a-InGaZnO4 obtained at a quenching rate of 3 K ps⁻¹, O atom (of a hydroxyl; neighbours In at 2.08 Å (which has 6 O), In at 2.16 Å (5 O); H at 0.981 Å; 0.98 Å from the defect) at interstitial H (charge -1; as a hydroxyl; nearest metals Ga at 2.4 Å, Ga at 2.4 Å, In at 2.6 Å, In at 2.7 Å and In at 2.9 Å) by HSE06 on r2SCAN geometries (remark: such values missed their lab check; a learned potential made the glass; metals trap two of the electrons, and in HSE06 such forms are almost never as stable as charge +1; the sign means little, as η is near 1) → ¹⁷O quadrupole coupling constant (C_Q) 6.77 MHz, quadrupolar asymmetry parameter η_Q 0.83